DFT results

hexagonal AsPtSr (P6_3/mmc, hexagonal), wavelength: 633, thickness: 10 by DFT (PBEsol) → b* color value (+ yellow, − blue) 17, CIELAB chroma 19, integrated solar absorptance A_sol of an optically flat surface 48 %, luminous transmittance T_lum at a film thickness of 10 nm 61 %, width of the photon-energy range with indefinite permittivity 0.71 eV
orthorhombic Hf2N4Ta (Cmmm, orthorhombic), wavelength: 633, thickness: 10 by DFT (PBE) → b* color value (+ yellow, − blue) -7, CIELAB chroma 11, integrated solar absorptance A_sol of an optically flat surface 57 %, luminous transmittance T_lum at a film thickness of 10 nm 56 %, width of the photon-energy range with indefinite permittivity 0.20 eV
cubic ordered PdIn0.75Ga0.25 (Im-3m, cubic), wavelength: 633, thickness: 10 by DFT (PBEsol) → b* color value (+ yellow, − blue) 11, CIELAB chroma 11, integrated solar absorptance A_sol of an optically flat surface 32 %, visible light transmittance of a film 10 nm thick 44 %, width of the photon-energy range with indefinite permittivity 0.00 eV, difference in reflectivity between polarization directions at a wavelength of 633 nm 0 points
orthorhombic CuS, wavelength: 633, thickness: 10 by DFT (PBE) → b* color value (+ yellow, − blue) 2, CIELAB chroma 12, integrated solar absorptance A_sol of an optically flat surface 62 %, visible light transmittance of a film 10 nm thick 53 %, width of the photon-energy range with indefinite permittivity 0.92 eV, difference in reflectivity between polarization directions at a wavelength of 633 nm 26 points
tetragonal Ac2O6PbTh2 (I4/mmm, tetragonal), wavelength: 633, thickness: 200 by DFT (PBEsol) → b* color value (+ yellow, − blue) -17, CIELAB chroma 17, integrated solar absorptance A_sol of an optically flat surface 64 %, visible light transmittance of a film 200 nm thick 52 %, width of the photon-energy range with indefinite permittivity 1.17 eV, difference in reflectivity between polarization directions at a wavelength of 633 nm 22 points
tetragonal Ge2Ir2Sr (I4/mmm, tetragonal), wavelength: 532, thickness: 10 by DFT (PBEsol) → b* color value (+ yellow, − blue) 0.00, CIELAB chroma 4, integrated solar absorptance A_sol of an optically flat surface 51 %, visible light transmittance of a film 10 nm thick 33 %, width of the photon-energy range with indefinite permittivity 0.11 eV, difference in reflectivity between polarization directions at a wavelength of 532 nm 15 points
tetragonal Al2Ga2Li (I4/mmm, tetragonal), wavelength: 250, thickness: 10 by DFT (PBEsol) → b* color value (+ yellow, − blue) -3, CIELAB chroma 5, integrated solar absorptance A_sol of an optically flat surface 39 %, visible light transmittance of a film 10 nm thick 6 %, width of the photon-energy range with indefinite permittivity 0.46 eV, difference in reflectivity between polarization directions at a wavelength of 250 nm 7 points
tetragonal BiLiSb2 (P4/mmm, tetragonal), wavelength: 300, thickness: 10 by DFT (PBEsol) → b* color value (+ yellow, − blue) 0.00, CIELAB chroma 0.00, integrated solar absorptance A_sol of an optically flat surface 9 %, visible light transmittance of a film 10 nm thick 27 %, width of the photon-energy range with indefinite permittivity 0.00 eV, difference in reflectivity between polarization directions at a wavelength of 300 nm 16 points
orthorhombic InNSr2 (Cmcm, orthorhombic), wavelength: 1064, thickness: 10 by DFT (PBEsol) → b* color value (+ yellow, − blue) 1, CIELAB chroma 6, integrated solar absorptance A_sol of an optically flat surface 52 %, visible light transmittance of a film 10 nm thick 32 %, width of the photon-energy range with indefinite permittivity 0.95 eV, difference in reflectivity between polarization directions at a wavelength of 1064 nm 45 points
orthorhombic BaCaPt (Pnma, orthorhombic), wavelength: 633, thickness: 10 by r2SCAN meta-GGA → b* color value (+ yellow, − blue) 38, CIELAB chroma 38, integrated solar absorptance A_sol of an optically flat surface 43 %, visible light transmittance of a film 10 nm thick 49 %, width of the photon-energy range with indefinite permittivity 0.00 eV, difference in reflectivity between polarization directions at a wavelength of 633 nm 3 points
tetragonal Li3Sn2 (I4/mmm, tetragonal), wavelength: 800, thickness: 10 by DFT (PBEsol) → b* color value (+ yellow, − blue) 7, CIELAB chroma 7, integrated solar absorptance A_sol of an optically flat surface 26 %, visible light transmittance of a film 10 nm thick 29 %, width of the photon-energy range with indefinite permittivity 0.28 eV, difference in reflectivity between polarization directions at a wavelength of 800 nm 49 points
hexagonal NiSiY (P-6m2, hexagonal), wavelength: 633, thickness: 10 by DFT (PBEsol) → b* color value (+ yellow, − blue) 20, CIELAB chroma 21, integrated solar absorptance A_sol of an optically flat surface 40 %, visible light transmittance of a film 10 nm thick 41 %, width of the photon-energy range with indefinite permittivity 0.00 eV, difference in reflectivity between polarization directions at a wavelength of 633 nm 3 points